Calculated properties

According to HSEsol, Hf$_{2}$Ti$_{2}$C (P$\bar{3}$m1) (in the Hf$_{2}$Ti$_{2}$O lattice) has a lowest optical phonon at the zone centre (negative if imaginary) of 90.58 cm⁻¹.
According to r2SCAN, Mn2CoIn (F-43m) (remark: not the ground state) has a lowest optical phonon at the zone centre (negative if imaginary) of 141.6 cm⁻¹.
At the LDA level, MgC$_{2}$ (P4$_{2}$/mnm) shows a volume of 12 Å³ per atom.
According to PBEsol, ScBiS$_{3}$ (R3c) ([1$\bar{1}$00] axis strained by +1.6%, remaining dimensions unchanged) has a computed smallest direct gap of 1.567 eV.